First-principles data

hydroxylated α-cristobalite SiO$_2$(101) (single silanols, 4.9 OH/nm²), band of the O-H stretch of weakly hydrogen-bonded OH bonded to Si (the lower in wavenumber of 2 such; one mode per cell) at the reacting site after the step O-MoOCl3* + H → O-MoOCl2* + HCl (earlier: MoOCl4 binds at O-H and loses Cl as HCl), 1.6 nm² supercell | r2SCAN+rVV10 (remark: such values missed their lab check in r2SCAN+rVV10; the product may have lower forms) | harmonic wavenumber 3702 cm-1 | harmonic wavenumber with D in place of H 2697 cm-1
monoclinic HfO2 (space group P21/c), Ta on Hf's site next to interstitial H, in its lowest form at each charge | DFT-HSE06 (remark: the supercell may bias an open shell's anisotropy; not checked against measurements) | transition level above the valence band top at a hydrostatic volume change of -1.5% (0/-1) 5.049 eV | transition level above the valence band top at a hydrostatic volume change of +1.5% (0/-1) 4.935 eV | transition level above the valence band top at -2% biaxial strain in the (001) plane (0/-1) 5.154 eV | transition level above the valence band top at +2% biaxial strain in the (001) plane (0/-1) 4.843 eV | transition level above the valence band top at -1% strain under uniaxial stress along [100] (0/-1) 5.045 eV | transition level above the valence band top at +1% strain under uniaxial stress along [100] (0/-1) 4.916 eV